Crystal  Space group  System  Theory  Remark  Result  measured
CsHgF2  P-4m2  start: r²SCAN  G₀W₀@r2SCAN  -  lowest direct Eg^QP (G0W0 from r2SCAN) 3.74 eV; r2SCAN-based G0W0 direct–fundamental gap difference 0.54 eV  -
SnOS  Pm  -  r2SCAN+rVV10  -  mass density 5.15 g/cm³; signed distance to the hull of all other phases (positive above) 145 meV atom⁻¹; cohesive energy per atom 4.22 eV atom⁻¹  SnOS (phase not stated): density = 5.31 g/cm³ (experimental, not X-ray)
MgBeTe2  P3  -  r2SCAN+rVV10  -  mean atomic volume 27.7 Å^3/atom  -
Ti₄CrGa₃  I4/mcm  u: 5.8, j: 0.76, double counting: fixed, bands: pbesol, kelvin: 600  PBEsol+DMFT at 600 K with U = 5.8 eV, J = 0.76 eV and a fixed double counting, paramagnetic  -  PM-state E_gap (DMFT) 0.0 eV; largest long-lived local moment of the paramagnet along a single axis from dynamical mean-field theory 2.53 μB; largest equal-time local moment along one axis in DMFT 3.22 μB  -
BeW2N4  R3m  -  r2SCAN  -  compression modulus 322 GPa  -
SrCuScF₆  P1̄  -  r2SCAN  the magnetic order is undecided  magnetic moment per atom 0.03 μB/atom  -
CoRh3O6  R3m  -  r2SCAN  -  ΔEf -0.98 eV atom⁻¹  -
TlCu₃O₆  Cmmm  -  r2SCAN+U  -  mean atomic volume 10.8 Å^3/atom  -
AgGeF3  Pa-3  -  r2SCAN  -  magnetic moment per atom 0.00 μB/atom  -
NbTcO₄  I4₁md  -  HSE06  -  calculated bandgap energy 1.89 eV  -
Ge₃Sb₄  R3̄m  -  r2SCAN+rVV10  -  magnetic moment per atom 0.00 μB/atom  -
BaAg2Te2O8  P1  -  r2SCAN  -  mean atomic volume 15.8 Å^3/atom  -
Y₃InN₄  R3̄m  -  r2SCAN  -  mean atomic volume 14.1 Å^3/atom  -
YScZrO5  P-1  -  r2SCAN  -  ΔEf -3.80 eV atom⁻¹  -
Sn₂MoO₆  Cc  -  r2SCAN+U  -  mass density 6.63 g/cm³; signed distance to the hull of all other phases (positive above) 15 meV atom⁻¹  -
TiGa₃Si₂  Pmma  -  r2SCAN  -  mass density 5.07 g/cm³; signed distance to the hull of all other phases (positive above) 46 meV atom⁻¹; cohesive energy per atom 3.98 eV atom⁻¹; total density of states (TDOS) at EF 0.27 per eV per atom  -
Na₃Mg₃Hf₇TaN₁₄  R3  -  PBEsol  -  mean atomic volume 11.3 Å^3/atom  -
MnScTiS₄  Imma  -  r2SCAN  -  mean atomic volume 20.3 Å^3/atom  -
Na₂HgGe  Cmcm  -  r2SCAN+rVV10  -  mean atomic volume 24.7 Å^3/atom  -
Ti3MoAl2  P4/mmm  -  r2SCAN  -  mean atomic volume 16.1 Å^3/atom  -
BaB₅O₄  Pmn2₁  -  PBEsol  -  mean atomic volume 9.7 Å^3/atom  -
Ca2Bi2(PO4)3Cl  P1  -  r2SCAN  -  compression modulus 64 GPa  -
(110)-oriented MnNiGe surface  F4̄3m  -  r2SCAN  -  surface formation energy 1.50 J/m²  -
inverse spinel nickel gallate  Imma  -  r2SCAN+U  -  site magnetic moment (max.) 1.69 μB; saturation magnetization 0.00 T; magnetic energy difference ΔE = E_other − EFM (lowest-energy other order) -6.2 meV per magnetic atom  -
Cu₆FeAlRh₆O₁₅  P3m1  -  r2SCAN+U  -  mean atomic volume 11.5 Å^3/atom  -
LiV₃O₈ (lithium trivanadate)  P2₁/m  -  HSE06  -  calculated lowest direct bandgap 3.33 eV  -
Ba3Sr2LaTi6H6O12  P-6m2  -  r2SCAN  the magnetic order is undecided  magnetic moment per atom 0.00 μB/atom  -
CoBe₃  Pm3̄m  -  PBEsol  -  magnetic moment per atom 0.00 μB/atom  -
MnFeGa₂  R3̄m  -  r2SCAN  -  mean atomic volume 13.7 Å^3/atom  -
Cu₂CoSe₃  C2/m  -  r2SCAN+rVV10  -  mean atomic volume 18.3 Å^3/atom  -
ordered NiSb₀.₂₅As₀.₇₅  Pmmn  -  PBEsol  -  mean atomic volume 14.6 Å^3/atom  -
Na₃AlOs₂Si₂O₁₂  I4₁/acd  -  r2SCAN  -  site magnetic moment (max.) 1.32 μB; saturation magnetization 0.00 T; magnetic energy difference ΔE = E_other − EFM (lowest-energy other order) -54.4 meV per magnetic atom  -